formula & case & theory & remark & result \\
\hline
homogeneous gas reaction Ga(C$_{2}$H$_{5}$)$_{3}$ + NH$_{2}$ → Ga(CH$_{3}$CH)(C$_{2}$H$_{5}$)$_{2}$ + NH$_{3}$ (abstraction route) & - & transition-state theory with Eckart tunneling on ωB97M-V//ωB97X-D3(BJ) & overstated, as the saddle lies below the reactants & log10(k$_{∞}$/k$_{coll}$) at 100 °C -3.1; log10(k$_{∞}$/k$_{coll}$) at 200 °C -3.3; log10(k$_{∞}$/k$_{coll}$) at 300 °C -3.4; log10(k$_{∞}$/k$_{coll}$) at 400 °C -3.4 \\
the gas-phase ligand exchange HfH2(CH3O)2 + SiH4 → HfH3(CH3O) + SiH3OCH3 & - & transition-state theory with Eckart tunneling on ωB97M-V//ωB97X-D3(BJ) & not checked against measurements & log10(k$_{∞}$/k$_{coll}$) at 100 °C -16.5; log10(k$_{∞}$/k$_{coll}$) at 200 °C -12.9; log10(k$_{∞}$/k$_{coll}$) at 300 °C -10.9; log10(k$_{∞}$/k$_{coll}$) at 400 °C -9.9 \\
the gas-phase reaction MoCp2 + C6H5OH → MoH(OC6H5)Cp2 & second reactant: a molecular model of a phenolic hydroxyl; surface modeled: an oxidised carbon mask, or a resist & transition-state theory with Eckart tunneling on ωB97M-V//ωB97X-D3(BJ) & not checked against measurements; needs a change of spin, so may be far slower; another path, which needs no crossing of spins, may set the rate & base-10 logarithm of the high-pressure-limit probability of reaction per collision on the singlet potential energy surface at 100 °C -12.5; base-10 logarithm of the high-pressure-limit probability of reaction per collision on the singlet potential energy surface at 200 °C -11.4; base-10 logarithm of the high-pressure-limit probability of reaction per collision on the singlet potential energy surface at 300 °C -10.6; base-10 logarithm of the high-pressure-limit probability of reaction per collision on the singlet potential energy surface at 400 °C -10.0 \\
gas-phase oxygen transfer Ru(CH3)Cp(CO) + N2O → RuO(CH3)Cp(CO) + N2 & - & transition-state theory with Eckart tunneling on ωB97M-V//ωB97X-D3(BJ) & this method missed its lab check on rates; spin-contaminated; needs a change of spin, so may be far slower; a far lower saddle may exist & base-10 logarithm of the high-pressure-limit probability of reaction per collision on the singlet potential energy surface at 100 °C -13.0; base-10 logarithm of the high-pressure-limit probability of reaction per collision on the singlet potential energy surface at 200 °C -11.3; base-10 logarithm of the high-pressure-limit probability of reaction per collision on the singlet potential energy surface at 300 °C -10.1; base-10 logarithm of the high-pressure-limit probability of reaction per collision on the singlet potential energy surface at 400 °C -9.3 \\
gas-phase addition Mo((CH3)3CN)2Cl2 + SiH4 → MoH(SiH3NC(CH3)3)((CH3)3CN)Cl2 & - & transition-state theory with Eckart tunneling on ωB97M-V//ωB97X-D3(BJ) & not checked against measurements; may be far slower at low pressure & log10(k$_{∞}$/k$_{coll}$) at 100 °C -16.8; log10(k$_{∞}$/k$_{coll}$) at 200 °C -14.4; log10(k$_{∞}$/k$_{coll}$) at 300 °C -12.7; log10(k$_{∞}$/k$_{coll}$) at 400 °C -11.6 \\
gas-phase reaction Ru(dmpd)2 + Si(NH2)4 → Ru(dmpd)(NH2) + Si(NH2)3(CH(C(CH2)(CH3))2) & second reactant: a molecular model of an amino group; surface modeled: silicon nitride; dmpd: 2,4-dimethylpentadienyl & transition-state theory with Eckart tunneling on ωB97M-V//ωB97X-D3(BJ) & not checked against measurements; another of the model's groups binds in the highest saddle, which may lie too low; a lower saddle may exist & log10(k$_{∞}$/k$_{coll}$) at 100 °C -31.5; log10(k$_{∞}$/k$_{coll}$) at 200 °C -26.1; log10(k$_{∞}$/k$_{coll}$) at 300 °C -22.7; log10(k$_{∞}$/k$_{coll}$) at 400 °C -20.3 \\
the gas-phase abstraction Rh(EtCp)(CO)2 + O → Rh(cyclo[C(CH2CH2)CHCHCHCH])(CO)2 + OH & - & transition-state theory with Eckart tunneling on ωB97M-V//ωB97X-D3(BJ) & not checked against measurements; overstated, as the saddle lies below the reactants & log10(k$_{∞}$/k$_{coll}$) at 100 °C -0.4; log10(k$_{∞}$/k$_{coll}$) at 200 °C -0.9; log10(k$_{∞}$/k$_{coll}$) at 300 °C -1.3; log10(k$_{∞}$/k$_{coll}$) at 400 °C -1.6 \\
gas-phase formation of SiH$_{2}$ClSCH$_{3}$ and HCl from SiH$_{2}$Cl$_{2}$ and CH$_{3}$SH by protonolysis & - & transition-state theory with Eckart tunneling on ωB97M-V//ωB97X-D3(BJ) & this method missed its lab check on rates; part of the path wasn't followed, so the barrier may be higher & log10(k$_{∞}$/k$_{coll}$) at 100 °C -18.9; log10(k$_{∞}$/k$_{coll}$) at 200 °C -16.0; log10(k$_{∞}$/k$_{coll}$) at 300 °C -14.0; log10(k$_{∞}$/k$_{coll}$) at 400 °C -12.6 \\
gas-phase formation of SiH$_{2}$(OCH$_{3}$)$_{2}$ and HCl from SiH$_{2}$ClOCH$_{3}$ and CH$_{3}$OH by protonolysis & - & transition-state theory with Eckart tunneling on ωB97M-V//ωB97X-D3(BJ) & this method missed its lab check on rates; part of the path wasn't followed, so the barrier may be higher & log10(k$_{∞}$/k$_{coll}$) at 100 °C -12.2; log10(k$_{∞}$/k$_{coll}$) at 200 °C -10.9; log10(k$_{∞}$/k$_{coll}$) at 300 °C -9.9; log10(k$_{∞}$/k$_{coll}$) at 400 °C -9.3 \\
gas-phase abstraction Pt(CH3)2(cod) + O → Pt(CH2)(CH3)(cod) + OH & cod: 1,5-cyclooctadiene & transition-state theory with Eckart tunneling on ωB97M-V//ωB97X-D3(BJ) & not checked against measurements & log10(k$_{∞}$/k$_{coll}$) at 100 °C -3.1; log10(k$_{∞}$/k$_{coll}$) at 200 °C -3.1; log10(k$_{∞}$/k$_{coll}$) at 300 °C -3.1; log10(k$_{∞}$/k$_{coll}$) at 400 °C -3.1 \\
homogeneous gas reaction Ti(CH$_{3}$)Cl$_{3}$ + OH → Ti(CH$_{2}$)Cl$_{3}$ + H$_{2}$O (abstraction route) & - & transition-state theory with Eckart tunneling on ωB97M-V//ωB97X-D3(BJ) & not checked against measurements & log10(k$_{∞}$/k$_{coll}$) at 100 °C -3.9; log10(k$_{∞}$/k$_{coll}$) at 200 °C -3.8; log10(k$_{∞}$/k$_{coll}$) at 300 °C -3.6; log10(k$_{∞}$/k$_{coll}$) at 400 °C -3.5 \\
ligand redistribution Rh(CH$_{3}$)F$_{5}$(g) + Al(CH$_{3}$)$_{3}$(g) → Rh(CH$_{3}$)$_{2}$F$_{4}$(g) + Al(CH$_{3}$)$_{2}$F(g) & - & transition-state theory with Eckart tunneling on ωB97M-V//ωB97X-D3(BJ) & not checked against measurements; in ωB97M-V at 300 °C it's limited by collisions, so only an upper bound; a species has a lower, rearranged form; needs a change of spin, so may be far slower; a far lower saddle may exist; overstated, as the saddle lies below the reactants; the pair may be trapped as a complex; a path in another spin may be far faster; a species is a high-lying quartet, not what would really form & log10 of the per-collision reaction probability, quartet path, 100 °C, P → ∞ 0.0; log10 of the per-collision reaction probability, quartet path, 200 °C, P → ∞ 0.0; log10 of the per-collision reaction probability, quartet path, 300 °C, P → ∞ 0.0; log10 of the per-collision reaction probability, quartet path, 400 °C, P → ∞ 0.0 \\
gas-phase formation of TaBr$_{2}$I$_{3}$ and HBr from TaBr$_{3}$I$_{2}$ and HI by protonolysis & - & transition-state theory with Eckart tunneling on ωB97M-V//ωB97X-D3(BJ) & this method missed its lab check on rates & log10(k$_{∞}$/k$_{coll}$) at 100 °C -8.9; log10(k$_{∞}$/k$_{coll}$) at 200 °C -8.0; log10(k$_{∞}$/k$_{coll}$) at 300 °C -7.4; log10(k$_{∞}$/k$_{coll}$) at 400 °C -6.9 \\
gas-phase abstraction Ta((CH3)3CN)(N(CH3)2)3 + CH3 → Ta(CH3C(CH2)(CH3)N)(N(CH3)2)3 + CH4 & - & transition-state theory with Eckart tunneling on ωB97M-V//ωB97X-D3(BJ) & not checked against measurements & log10(k$_{∞}$/k$_{coll}$) at 100 °C -10.2; log10(k$_{∞}$/k$_{coll}$) at 200 °C -9.1; log10(k$_{∞}$/k$_{coll}$) at 300 °C -8.2; log10(k$_{∞}$/k$_{coll}$) at 400 °C -7.6 \\
gas-phase reaction Pt(MeCp)(CH3)3 + TiCl$_{4}$ → Pt(MeCp)(CH3)2Cl + Ti(CH$_{3}$)Cl$_{3}$ & - & transition-state theory with Eckart tunneling on ωB97M-V//ωB97X-D3(BJ) & not checked against measurements & log10(k$_{∞}$/k$_{coll}$) at 100 °C -28.4; log10(k$_{∞}$/k$_{coll}$) at 200 °C -23.7; log10(k$_{∞}$/k$_{coll}$) at 300 °C -20.7; log10(k$_{∞}$/k$_{coll}$) at 400 °C -18.5 \\
gas-phase formation of SiCl$_{2}$I$_{2}$ and H$_{2}$ from SiHClI$_{2}$ and HCl by protonolysis & - & transition-state theory with Eckart tunneling on ωB97M-V//ωB97X-D3(BJ) & this method missed its lab check on rates & log10(k$_{∞}$/k$_{coll}$) at 100 °C -28.6; log10(k$_{∞}$/k$_{coll}$) at 200 °C -23.5; log10(k$_{∞}$/k$_{coll}$) at 300 °C -20.1; log10(k$_{∞}$/k$_{coll}$) at 400 °C -17.7 \\